## WAlGe (P3212)
r2SCAN results
CIELAB lightness: 73
colour parameter a*: 2
b*: -1
CIELAB chroma C*: 2